DFT results

Formula	Space group	Case	Functional	Remark	Result
Y3RhAl3Ge2	P-62m	-	MS2	-	E_f -0.93 eV per atom
In5Ga2P5As2	R3m	+1.5% (0001) biaxial strain	r²SCAN	-	strain energy per atom 4.952 meV per atom; mean in-plane stress (negative in compression) 2.074 GPa
ordered TiS0.25Te1.75	P3m1	-	rVV10	-	bulk modulus K 35 GPa
Cs3Rb5Se4	Pm	-	r²SCAN	-	average electron effective mass 0.30 m_0
Al3NPAs	P3m1	-	HSE	-	average volume per atom 17.5 Å³/atom
H2InI2Br3	P1	-	HSE06+D3(BJ)	-	average volume per atom 30.7 Å³/atom
Au5Ag	P-62m	[0001]–[11-20] shear strain: +2.25%	r²SCAN	-	mean nearest-neighbour distance 2.896 angstrom; shortest Au–neighbor distance in the first coordination shell 2.896 angstrom; maximum first-shell bond length around gold 2.969 angstrom
Fr2PIBr4	I4mm	-	MS0	-	average volume per atom 43.1 Å³/atom
TeAsCl	P63mc	-	LDA	-	average volume per atom 25.3 Å³/atom
Ca8ZnAg3	P422	-	GGA-PBEsol	-	E_f -0.21 eV per atom
iron carbodiimide	R-3m	-	PET-OMat-S (machine-learned potential)	-	bulk modulus K 96 GPa
Si5C3Ge2	I-4m2	+0.8% (001) biaxial strain	r²SCAN	-	average volume per atom 14.1 Å³/atom
Pd2PtAg	P4/mmm	-	HSE	-	average volume per atom 15.6 Å³/atom
CsScS2	R-3m	-	vdW-DF	-	calculated E_gap 1.76 eV
ScWO4	Cmmm	-	HSE	-	E_f -2.67 eV per atom
GaB2N2P	I-4m2	-	LDA	-	average volume per atom 9.3 Å³/atom
hcp titanium	-	-2.4% (10-10) biaxial strain	vdW-DF	-	softest optical mode frequency at q = 0 (negative if unstable) 135.5 1/cm
Ta3Pd2Zn	P4mm	with the lattice vectors of Zr3Pd2Zn	r²SCAN	-	density of states within about 0.2 eV of the Fermi energy 0.684 states/eV per atom; unscreened plasma energy averaged over polarisation directions 3.534 eV; basal-plane Drude plasma energy ħω_p 4.125 eV; Drude ħω_p (c-axis component) 1.855 eV; orientationally averaged ρλ figure of merit 16.61 10⁻¹⁶ Ω m²; (ρλ)_ab 12.30 10⁻¹⁶ Ω m²
ordered SnS1.5Se0.5	Ima2	-1% (001) biaxial strain	PET-MAD-S 1.6 (machine-learned potential)	-	average volume per atom 24.1 Å³/atom
Al2B2AsBi3	C2	-	GGA-PBEsol	-	bulk modulus K 66 GPa
GaSF	R3m	at p = 2 GPa	r2SCAN+D3(BJ)	-	softest optical mode frequency at q = 0 (negative if unstable) 111.5 1/cm
HfPd	Pmma	-	HSE03+SOC	-	density of states within about 0.2 eV of the Fermi energy 0.576 states/eV per atom; average Fermi velocity 4.536 10⁵ m/s
Cs2HfSe3	Cmcm	-	GGA-PBEsol	without LO-TO splitting	top zone-centre optical mode 256 1/cm
ordered PtAl0.25Ga0.75	Im-3m	-	GGA-PBEsol	-	bulk modulus K 194 GPa